{"compound": "Rb4CuZn3F12", "space_group": "I4/mmm", "method": "HSE06", "theoretical band gap [eV]": 4.1}
{"compound": "HgMgLi2I6", "space_group": "R3, rhombohedral", "method": "r2SCAN+rVV10", "mean Bader basin volume (Li) [Å³]": 4.2, "mean Bader basin volume (Mg) [Å³]": 6.7, "mean Bader basin volume (Hg) [Å³]": 27.9, "mean Bader basin volume (I) [Å³]": 47.7}
{"compound": "Ga4Zn", "space_group": "P-42_1c, tetragonal", "method": "r2SCAN", "field gradient Vzz (Zn) [×10²¹ V/m²]": -4.14, "field gradient's asymmetry (Zn)": 0.00, "quadrupole coupling size (Zn) [MHz]": 12.2, "highest NQR line (Zn) [MHz]": 3.66, "field gradient Vzz (Ga) [×10²¹ V/m²]": 3.15, "field gradient's asymmetry (Ga)": 0.81}
{"compound": "Fr3Rb2AuSb2", "space_group": "R-3m", "method": "r2SCAN+SOC", "r2SCAN gap with the coupling [eV]": 1.09}
{"compound": "Ir2TiZrSb2", "space_group": "Pm, monoclinic", "method": "r2SCAN", "energy of formation [eV per atom]": -1.0}
{"compound": "Mo2RbPoO8", "space_group": "C2/c, monoclinic", "method": "r2SCAN", "volume [Å³ per atom]": 14}
{"compound": "In3Nb4Zr2C3", "space_group": "C2/c, monoclinic", "method": "r2SCAN", "electrons per atom (filled shells, Zr 4d)": 3.0, "band centre from the Fermi level (filled shells, Zr 4d) [eV]": -2.86, "electrons per atom (filled shells, Nb 4d)": 4.1, "band centre from the Fermi level (filled shells, Nb 4d) [eV]": -3.03, "electrons per atom (filled shells, In 5s)": 1.1, "band centre from the Fermi level (filled shells, In 5s) [eV]": -5.86}
{"compound": "Na4PdP2O8", "space_group": "C2/m, monoclinic", "method": "r2SCAN", "mean Bader charge (Na) [e]": 0.90, "mean Bader charge (Pd) [e]": 0.83, "mean Bader charge (P) [e]": 3.83, "mean Bader charge (O) [e]": -1.51}